Calculated properties

r2SCAN predicts that Ge substituting for Si at the Si-core Lomer edge dislocation in SiC [F-43m] (Burgers vector 1/2⟨110⟩, line along ⟨110⟩, glide plane (001), core structure: 5/7 ring, one defect per 12.3 Å of line) (remark: the crystal between the cell's cores is strongly sheared) has a distance from Ge to its nearest atom (in the bulk, charge 0) of 1.96 Å, a Löwdin charge of Ge (in the bulk, charge 0) of 0.88 e and a relaxation volume (in the bulk, charge 0) of 3.0 Å³.
r2SCAN predicts that an extra Ge atom in amorphous Si2N2O (charge +2, mean over cells' lowest sites) (remark: this method missed its lab check; a learned potential made the glass; the guest binds to a flaw of the glass in some cells) has a distance from Ge to its nearest atom of 1.91 Å.
r2SCAN gives substitutional Ge on the B site at the B-core 30° Shockley partial in BAs [F-43m] (Burgers vector 1/6⟨112⟩, line along ⟨110⟩, glide plane (111), core structure: glide set, with its core atoms paired along the line, one defect per 13.5 Å of line) a distance from Ge to its nearest atom (at the core, charge +1) of 2.10 Å, a Löwdin charge of Ge (at the core, charge +1) of 0.25 e, a distance of its best site from the core's centre (charge +1) of 0.4 Å and an excess Voronoi volume of its best site in the clean core (charge +1) of -8.0 %.
r2SCAN gives an excess Ge atom in non-crystalline Ta3N5 (charge state q = +4, lowest-energy site per supercell, averaged over supercells) (remark: this method missed its lab check; a learned potential made the glass) a distance from Ge to its nearest atom of 1.82 Å.